Computed values

Q: What does HSE06 on r2SCAN geometries give for diamond-structure Ge (Fd-3m) in which V replaces 1.56% of the atoms (N_V = 6.8×10²⁰ cm⁻³) (neutral dopants in a periodic supercell, undoped r2SCAN lattice parameters, without SOC, CBM taken at L) (remark: not checked against measurements)?
A: The CBM-referenced Gamma-valley energy of the dopant-free host is -0.042 eV, the conduction valley shift (E<sub>Γ</sub> − E<sub>c</sub>)_doped − (E<sub>Γ</sub> − E<sub>c</sub>)_undoped is 0.020 eV and the energy of the Δ valley (0.81 of the way from Γ to X) above the conduction band minimum in the undoped host is 0.322 eV.

Task: estimate the HSE06 on r2SCAN geometries result for heavily zinc-doped germanium (Fd-3m, 3.12% of sites substituted, 1.4×10²¹ cm⁻³) (neutral dopants in a periodic supercell, undoped r2SCAN lattice parameters, without SOC, CBM taken at L) (remark: not checked against measurements).
Answer: CBM-referenced Gamma-valley energy of the dopant-free host -0.047 eV, conduction valley shift (E<sub>Γ</sub> − E<sub>c</sub>)_doped − (E<sub>Γ</sub> − E<sub>c</sub>)_undoped 0.041 eV, energy of the Δ valley (0.81 of the way from Γ to X) above the conduction band minimum in the undoped host 0.323 eV and dopant-induced change in the offset from the band edge of the conduction valley at 0.81 of the Γ–X line -0.029 eV

Task: estimate the LAK on r2SCAN geometries result for GaAlAs2 (P-4m2) with Cd on 6.25% of the Al sites (6.8×10²⁰ cm⁻³) (ordered alloy, periodic array of neutral dopants, at the undoped r2SCAN lattice, no spin-orbit coupling) (remark: not checked against measurements).
Answer: CBM-referenced Gamma-valley energy of the dopant-free host 0.143 eV, conduction valley shift (E<sub>Γ</sub> − E<sub>c</sub>)_doped − (E<sub>Γ</sub> − E<sub>c</sub>)_undoped -0.010 eV, energy of the electron valley a fraction 0.94 from Γ toward M, referenced to the CBM, undoped host 0.248 eV and doping-induced change in the energy of the conduction valley at 0.94 of the way along Γ→M relative to the CBM 0.034 eV